* Ir₃VTi₂ (P4/mmm): GGA-PBEsol lowest optical phonon at the zone centre (negative if imaginary) 60.61 cm⁻¹
* HgMgS₂ (Cm): GGA-PBEsol lowest optical phonon at the zone centre (negative if imaginary) 25.70 cm⁻¹
* Ag₃SiTe₄ (Pmn2₁): MACE-MPA-0 (machine-learned potential) lowest optical phonon at the zone centre (negative if imaginary) 24.88 cm⁻¹
* BiIn₂O₅ (C2/c): GGA-PBEsol lowest optical phonon at the zone centre (negative if imaginary) -272.8 cm⁻¹
* Sr2Au3Ga6 (P-62m): GGA-PBEsol lowest optical phonon at the zone centre (negative if imaginary) 45.55 cm⁻¹
* CrTi₅N₆ (C2/m): r²SCAN (remark: not the ground state; doubtful) lowest optical phonon at the zone centre (negative if imaginary) 170.4 cm⁻¹
* Ga₂PdSc₃ (P4/mmm): PET-MAD-S 1.6 (machine-learned potential) lowest optical phonon at the zone centre (negative if imaginary) 76.64 cm⁻¹
* Zr₂HfN (Immm): MACE-MPA-0 (machine-learned potential) lowest optical phonon at the zone centre (negative if imaginary) 107.5 cm⁻¹